CsGaS₂-mC64 by hybrid DFT (HSE06) => computed smallest direct gap 3.76 eV, computed electronic band gap Eg with SOC included 3.75 eV
GeSi3H2Br2 (Pm) by hybrid DFT (HSE06) => computed smallest direct gap 2.45 eV, computed electronic band gap Eg with SOC included 2.25 eV
monoclinic Mg₂CdBe₂Te₅ (Cc, No. 9) by hybrid DFT (HSE06) => computed smallest direct gap 3.12 eV, computed electronic band gap Eg with SOC included 2.83 eV
InAlN2 (Pmc21) by r2SCANh => computed smallest direct gap 2.48 eV, computed electronic band gap Eg with SOC included 2.48 eV, density 5.57 g/cm^3, signed distance to the hull of all other phases (positive above) 40 meV/atom; vs observed: Al0.5In0.5N (alloy, wurtzite, P63mc): optical gap 2.56 eV (film, sputtered on sapphire, degenerate n-type 10^20-10^21 cm-3, Burstein-Moss shifted)
Cu3VTe2Se2 (Cmm2) by hybrid DFT (HSE06) => computed smallest direct gap 1.54 eV, computed electronic band gap Eg with SOC included 1.14 eV
orthorhombic Na₂SnSe₃ (Cmc2₁, No. 36) by hybrid DFT (HSE06) => computed smallest direct gap 2.28 eV, computed electronic band gap Eg with SOC included 2.24 eV
cubic Lu₃YO₆ (Ia3̄, No. 206) by hybrid DFT (HSE06) => computed smallest direct gap 5.50 eV
tetragonal NaZr₂N₃ (I4/mmm, No. 139) by hybrid DFT (HSE06) => computed smallest direct gap 2.42 eV, computed electronic band gap Eg with SOC included 2.38 eV